According to r²SCAN+rVV10, cerium-doped Hf0.5Zr0.5O2 in the polar Pca2_1 phase, Ce on 6.25% of cation sites (epitaxially strained to the (001) plane of the polar phase at +2% biaxial strain, in its own lowest-energy orientation, single Hf15Zr15Ce2O64 SQS) (remark: not checked against measurements) has a shortest cell edge in the pseudocubic setting of 5.005 Å, an intermediate-length cell edge in the pseudocubic setting of 5.168 Å and a longest pseudocubic lattice constant of 5.376 Å.

At the HSE06 ΔSCF on r²SCAN+rVV10 geometries level, a C atom (bonded to 2 H, C and Zn, and to Zn of the surface) of intact adsorbed ZnEt2 on pristine am-InGaZnO4 surface (θ = 0.86 nm⁻²) (remark: not checked against measurements; one small patch, and a learned potential made the glass; at best metastable, as a reacted form is lower) shows a core-level C 1s binding-energy shift (relative to C bonded to 2 H, C and Zn in gaseous ZnEt2) of 0.92 eV.

According to a collision-limit estimate on PBE0-D3(BJ), the gas-phase reaction [AlMe2Cl]2 → 2 AlMe2Cl (remark: not checked against measurements) has a log10 of an upper bound on the high-pressure rate constant in s⁻¹ at 200 °C of 4.8, a log10 of an upper bound on the high-pressure rate constant in s⁻¹ at 300 °C of 7.2 and a log10 of an upper bound on the high-pressure rate constant in s⁻¹ at 400 °C of 8.9.

At the CCSD(T)//ωB97X-D3(BJ) level, the gas-phase dissociative ionization e⁻ + HfF3(NMe2) → HfF3⁺ + NMe2 + 2 e⁻ (remark: not checked against measurements) shows a thermodynamic energy threshold E_thr at 0 K of 12.19 eV.